Simulation summary

When the silicon–silicon complex (Si_Hf–Si_Hf) in zircon-type hafnium(IV) silicate (charge +3, spin 3/2, about C1 symmetry, nucleus: Si with 4 O at 1.60 to 1.70 Å, 1.7 Å from the atom with the most spin) is calculated with HSE06 hybrid DFT (remark: the isotropic part lacks core polarization), the ²⁹Si HFC Axx (principal value of smallest magnitude) is 10.1 MHz, the ²⁹Si A-tensor principal component of second-largest magnitude is 11.0 MHz and the ²⁹Si principal hyperfine coupling constant of largest magnitude is 11.6 MHz. We ran HSE06 hybrid DFT on Au on Si's site next to S on Si's site in diamond cubic Si in Fd-3m (charge +1, spin 1, about C3v symmetry, nucleus: Si with 4 Si at 2.33 to 2.36 Å, 3.81 Å from the atom with the most spin, mean of 3 alike) (remark: the ground state is unsure; the isotropic part lacks core polarization) and found that its ²⁹Si HFC Axx (principal value of smallest magnitude) is 2.64 MHz, its ²⁹Si A-tensor principal component of second-largest magnitude is 3.50 MHz and its ²⁹Si principal hyperfine coupling constant of largest magnitude is 4.23 MHz. When gold substituting for silicon (Au_Si) in 4H-carborundum in P6₃mc, No. 186 (4H polytype, charge -2, spin 1/2, on the hexagonal site of Si, about Cs symmetry, nucleus: Si with 4 C at 1.80 to 1.90 Å, 3.12 Å from the atom with the most spin, mean of 2 alike) is calculated with HSE06 hybrid DFT (remark: the isotropic part lacks core polarization), the ²⁹Si HFC Axx (principal value of smallest magnitude) is -9.00 MHz, the ²⁹Si A-tensor principal component of second-largest magnitude is -9.51 MHz and the ²⁹Si principal hyperfine coupling constant of largest magnitude is -11.5 MHz. When the fluorine–silicon complex (F_O–Si_Zr) in monoclinic zirconium(IV) oxide in P2₁/c, No. 14 (charge 0, spin 1/2, on the O site with 4 Zr at a mean 2.21 Å, about C1 symmetry, nucleus: Si with 3 O at 1.66 to 1.68 Å, part of the defect and with the most spin) is calculated with HSE06 hybrid DFT (remark: this charge is never the stable one; the isotropic part lacks core polarization), the ²⁹Si HFC Axx (principal value of smallest magnitude) is -1521 MHz, the ²⁹Si A-tensor principal component of second-largest magnitude is -1522 MHz and the ²⁹Si principal hyperfine coupling constant of largest magnitude is -1705 MHz. We ran HSE06 hybrid DFT on Ca on Al's site next to Si on Al's site in alpha-Al2O3 in R-3c (charge +1, spin 1/2, about C1 symmetry, nucleus: Si with 6 O at 1.80 to 1.84 Å, part of the defect, 5.28 Å from the atom with the most spin) (remark: the isotropic part lacks core polarization) and found that its ²⁹Si HFC Axx (principal value of smallest magnitude) is -0.07 MHz, its ²⁹Si A-tensor principal component of second-largest magnitude is 0.33 MHz and its ²⁹Si principal hyperfine coupling constant of largest magnitude is 0.38 MHz. When tellurium substituting for oxygen (Te_O) in alpha-quartz silicon(IV) oxide in P3₂21, No. 154 (charge +1, spin 1/2, about C1 symmetry, nucleus: Si with 3 O at 1.59 to 1.60 Å and 1 Te at 2.47 Å, 2.47 Å from the atom with the most spin, mean of 2 alike) is calculated with HSE06 hybrid DFT (remark: the isotropic part lacks core polarization), the ²⁹Si HFC Axx (principal value of smallest magnitude) is 25.3 MHz, the ²⁹Si A-tensor principal component of second-largest magnitude is 25.6 MHz and the ²⁹Si principal hyperfine coupling constant of largest magnitude is 29.1 MHz. We ran HSE06 hybrid DFT on silver substituting for silicon (Ag_Si) in beta-trisilicon tetranitride in P6₃/m, No. 176 (charge +1, spin 2, about Cs symmetry, nucleus: Si with 4 N at 1.69 to 1.74 Å, 3.6 Å from the atom with the most spin, mean of 2 alike) (remark: the ground state is unsure; the isotropic part lacks core polarization) and found that its ²⁹Si HFC Axx (principal value of smallest magnitude) is 5.25 MHz, its ²⁹Si A-tensor principal component of second-largest magnitude is 5.65 MHz and its ²⁹Si principal hyperfine coupling constant of largest magnitude is 6.18 MHz. When the vanadium interstitial in zinc-blende SiGe (an ordered alloy, charge 0, spin 1/2, about C3v symmetry, nucleus: Si with 4 Ge at 2.39 to 2.48 Å and 1 V at 2.43 Å, 2.43 Å from the atom with the most spin, mean of 3 alike) is calculated with HSE06 hybrid DFT (remark: the ground state is unsure; the isotropic part lacks core polarization), the ²⁹Si HFC Axx (principal value of smallest magnitude) is 73.8 MHz, the ²⁹Si A-tensor principal component of second-largest magnitude is 74.8 MHz and the ²⁹Si principal hyperfine coupling constant of largest magnitude is 79.5 MHz.